- otherwise H-terminated Si(001)-(2×1), reaction SiH2CH3* + H* → SiH2* + CH4(g) (elimination from an adsorbed fragment; the group's CH3 leaves with the other site's H) at neighbouring atoms of two dimers in one row (Si-SiH2CH3 and Si-H), 2.36 nm² cell: transition-state theory on ωB97M-V//r²SCAN+rVV10 with a CCSD(T) cluster correction (remark: not checked against measurements) base-10 logarithm of the barrier-crossing rate constant in s⁻¹ at 400 °C -10.5, base-10 logarithm of the barrier-crossing rate constant in s⁻¹ at 600 °C -5.2, base-10 logarithm of the barrier-crossing rate constant in s⁻¹ at 800 °C -1.9, base-10 logarithm of the barrier-crossing rate constant in s⁻¹ at 1000 °C 0.4
- otherwise clean Si(001)-2×1, with its top three layers of Ge, reaction Cl* + H* → HCl(g) (recombinative desorption) at the two atoms of one dimer (Ge-Cl and Ge-H), 2.36 nm² cell: transition-state theory on rev-vdW-DF2//r²SCAN+rVV10 (remark: r2SCAN+rVV10 missed its lab check on barriers) base-10 logarithm of the barrier-crossing rate constant in s⁻¹ at 400 °C 1.7, base-10 logarithm of the barrier-crossing rate constant in s⁻¹ at 600 °C 4.3, base-10 logarithm of the barrier-crossing rate constant in s⁻¹ at 800 °C 6.0, base-10 logarithm of the barrier-crossing rate constant in s⁻¹ at 1000 °C 7.2